Computed values

crystal  symmetry  system  method  ionization energy [eV]
RbLiF2(001)  C2/c, no. 15  top layer Rb, then F, from the bulk band edges  r2SCAN meta-GGA  6.92